Within PBE+D3(BJ), C substituting for N in Ge3N4 (germanium nitride) [I-43d] (1 in 16) is found to have a total spin moment per cell of 1 Bohr magnetons and a maximum site-projected spin moment of 0.760 Bohr magnetons.
Within r2SCAN meta-GGA, In substituting for Si (site 2 of 2) in HfZrSi2O8 [I-4m2] (1 in 6) (remark: doubtful: the moment doesn't fit the electron count, so bands are partly filled on this k-mesh) is found to have a total spin moment per cell of 0.644 Bohr magnetons and a maximum site-projected spin moment of 0.095 Bohr magnetons.
Within DFT (PBE), a neutral N-site vacancy (next to 3 Ge) in Zr3Ge3N8 [R3] (28-atom cell) (remark: doubtful) is found to have a total spin moment per cell of 0.097 Bohr magnetons and a maximum site-projected spin moment of 0.004 Bohr magnetons.
Within r2SCAN meta-GGA, a neutral Cl vacancy (next to 1 Ti) in Cs4TiGeCl12 [R-3m] (36-atom cell) (remark: doubtful: the moment doesn't fit the electron count, so bands are partly filled on this k-mesh) is found to have a total spin moment per cell of 0.604 Bohr magnetons and a maximum site-projected spin moment of 0.528 Bohr magnetons.
Within rSCAN, a neutral N-site vacancy (next to 1 B) in AlB2N3 [Cm] (30-atom cell) is found to have a total spin moment per cell of 1 Bohr magnetons and a maximum site-projected spin moment of 0.124 Bohr magnetons.
Within DFT (PBEsol), F substituting for O (site 5 of 6) in Ti3HfO8 [Amm2] (6.25% F) is found to have a total spin moment per cell of 1 Bohr magnetons and a maximum site-projected spin moment of 0.283 Bohr magnetons.
Within DFT (PBE), a neutral H interstitial in w-BN [P63mc] (36-atom cell) is found to have a total spin moment per cell of 1 Bohr magnetons and a maximum site-projected spin moment of 0.342 Bohr magnetons.
Within SCAN, Ta substituting for Hf in HfSiC2 [R3m] (1 in 7) is found to have a total spin moment per cell of 1 Bohr magnetons and a maximum site-projected spin moment of 0.114 Bohr magnetons.